PBE0-D3(BJ)//ωB97X-D3(BJ) gives SnHBr⁻ formation by electron attachment to gas-phase SnHBr₂ with loss of a neutral bromine atom (remark: not checked against measurements) a 0 K thermochemical threshold energy of 0.53 eV.

r²SCAN-D4//ωB97X-D3(BJ) gives the gas-phase dissociative ionization e⁻ + Co(MeCp) → Co⁺ + MeCp + 2 e⁻ (remark: not checked against measurements) a 0 K thermochemical threshold energy of 10.69 eV.

B2GP-PLYP-D3(BJ)//ωB97X-D3(BJ) gives the gas-phase dissociative electron attachment e⁻ + GaMe(OSiH3) → GaMe + SiH3O⁻ (remark: not checked against measurements) a 0 K thermochemical threshold energy of 0.07 eV.

ωB97M-V//ωB97X-D3(BJ) predicts that the gas-phase dissociative electron attachment e⁻ + Ti(NEtMe)3 → Ti(NEtMe)2⁻ + NEtMe (remark: not checked against measurements; spin-contaminated) has a 0 K thermochemical threshold energy of 3.14 eV.

ωB97M-V//ωB97X-D3(BJ) gives the gas-phase dissociative ionization e⁻ + Ta(NtBu)(NMe2) → Ta(NtBu)⁺ + NMe2 + 2 e⁻ (remark: not checked against measurements; a ground state's spin is unsure; spin-contaminated) a 0 K thermochemical threshold energy of 10.55 eV.

CCSD(T)//ωB97X-D3(BJ) gives dissociative electron attachment to gas-phase ReO₂Br yielding O⁻ and ReOBr (remark: not checked against measurements; some of this molecule's thresholds have a large triples correction) a 0 K thermochemical threshold energy of 5.47 eV.

r²SCAN-D4//ωB97X-D3(BJ) gives the gas-phase ion-pair formation e⁻ + SiFBr3 → SiBr3⁺ + F⁻ + e⁻ (remark: not checked against measurements) a 0 K thermochemical threshold energy of 10.64 eV.

B2GP-PLYP-D3(BJ)//ωB97X-D3(BJ) predicts that the gas-phase ion-pair formation e⁻ + GaF3(OMe2) → GaF2(OMe2)⁺ + F⁻ + e⁻ (remark: not checked against measurements) has a 0 K thermochemical threshold energy of 9.22 eV.

ωB97M-V//ωB97X-D3(BJ) predicts that gas-phase CO⁺ formation via e⁻ + MoCl₂(CO) → MoCl₂ + CO⁺ + 2e⁻ (remark: not checked against measurements; a ground state's spin is unsure) has a 0 K thermochemical threshold energy of 15.19 eV.

B2GP-PLYP-D3(BJ)//ωB97X-D3(BJ) gives the gas-phase dissociative ionization e⁻ + SiEt(OMe)3 → Si(OMe)3 + C2H5⁺ + 2 e⁻ (remark: not checked against measurements) a 0 K thermochemical threshold energy of 11.97 eV.

ωB97M-V//ωB97X-D3(BJ) gives the gas-phase ion-pair formation e⁻ + P(vinyl)3 → P(vinyl)2⁺ + C2H3⁻ + e⁻ (remark: not checked against measurements) a 0 K thermochemical threshold energy of 9.78 eV.

CCSD(T)//ωB97X-D3(BJ) predicts that the gas-phase electron-impact dissociative ionization TaF₂Cl₂ + e⁻ → F⁺ + TaFCl₂ + 2e⁻ (remark: not checked against measurements; a ground state's spin is unsure) has a 0 K thermochemical threshold energy of 23.10 eV.

ωB97M-V//ωB97X-D3(BJ) predicts that dissociative electron attachment to gas-phase CH₂CN yielding H⁻ and CHCN (parent molecule: cyanomethyl radical) (remark: not checked against measurements) has a 0 K thermochemical threshold energy of 3.63 eV.

B2GP-PLYP-D3(BJ)//ωB97X-D3(BJ) gives the reaction InHI₂(g) + e⁻ → InHI⁺(g) + I(g) + 2e⁻ (remark: not checked against measurements) a 0 K thermochemical threshold energy of 9.84 eV.

r²SCAN-D4//ωB97X-D3(BJ) gives the gas-phase dissociative ionization e⁻ + ZnCl(dmae) → ZnCl⁺ + dmae + 2 e⁻ (dmae: 2-dimethylaminoethoxo) (remark: not checked against measurements) a 0 K thermochemical threshold energy of 13.02 eV.

r²SCAN-D4//ωB97X-D3(BJ) gives the gas-phase dissociative ionization e⁻ + nBu → C2H5 + C2H4⁺ + 2 e⁻ (parent molecule: butyl radical) (remark: not checked against measurements) a 0 K thermochemical threshold energy of 11.15 eV.